Simulation summary

Q: What does r2SCAN+rVV10 give for moly disulfide (P6₃mc)?
A: The mean density of states in a window of roughly ±0.2 eV centred on EF is 0.386 states/eV per atom.

Task: estimate the r2SCAN+D3(BJ) result for titanium trisulphide (P2₁/m) ([010]–[001] shear strain: +4.5%).
Answer: energy relative to the unstrained structure 2.637 meV per atom and τ 0.984 GPa

Q: What does GGA-PBEsol give for PtAu₄Mg₄ (I4/mmm)?
A: The calculated band gap Eg is 0.00 eV.

Q: What does HSE12 give for Si₄AsN₃O₂ (Cc) (P1 atomic arrangement with 31% mixed pairs) (remark: doubtful: it includes the strain energy of another functional's geometry)?
A: The ΔE relative to the P1 ordered structure (54% unlike pairs) is -62.07 meV per atom.

Q: What does r2SCAN+rVV10 give for LuAlH₄F₂ (I4/mmm)?
A: The calculated Eg^dir is 3.891 eV.

Task: estimate the PET-OMat-S (machine-learned potential) result for In3Ga4SbAs6 (R3m).
Answer: lowest zone-center optical phonon frequency (negative if imaginary) 25.71 1/cm

Q: What does r2SCAN-L give for Ta₆FeBi₂ (P-62m)?
A: The cell volume per atom is 18.9 A^3/atom.

Task: estimate the GGA-PBEsol result for Rb₂KCu₃Sb₂ (R-3m).
Answer: E_f -0.14 eV per atom

Task: estimate the HSE06+D3 result for C₆H₆In₂I₂Se₄ (P-1) (under an applied pressure of 1 GPa).
Answer: cell volume per atom 18.5 A^3/atom

Task: estimate the GGA-PBEsol result for Cu₂CrSnSe₄ (I-42m).
Answer: cell volume per atom 22.8 A^3/atom

Q: What does PET-MAD-S 1.6 (machine-learned potential) give for K₂HgSiTe₄ (I-42m)?
A: The bulk modulus K is 19 GPa.

Task: estimate the r²SCAN result for VCu3 (P4/mmm).
Answer: mean density of states in a window of roughly ±0.2 eV centred on EF 0.718 states/eV per atom and mean Fermi velocity ⟨vF⟩ 3.830 10⁵ m/s

Task: estimate the LDA result for PtPd₃Ni₄ (I4/mmm).
Answer: net spin moment 0.46 μ_B/atom

Task: estimate the GFN1-xTB (tight binding) result for Ge3Si2C (P3m1) (-3% uniaxial strain along [0001]).
Answer: mean density of states in a window of roughly ±0.4 eV centred on EF 0.211 states/eV per atom, energy relative to the unstrained structure 8.964 meV per atom and uniaxial stress (tension positive) -4.763 GPa

Task: estimate the LDA result for BaAuP (I-4m2).
Answer: cell volume per atom 24.4 A^3/atom

Task: estimate the r²SCAN result for Au₃Li₇ (C2/m).
Answer: bulk modulus K 39 GPa